In$_{2}$GaAlP$_{4}$ in I$\bar{4}$, No. 82, neutral In on the Al site, 32-atom simulation cell, with respect to the elemental phases by PBEsol -> formation energy 0.88 eV
C15 HfZn$_{2}$ in Fd$\bar{3}$m, No. 227, neutral Hf-site vacancy, 24-atom supercell, Hf-rich conditions by PBE -> formation energy 1.49 eV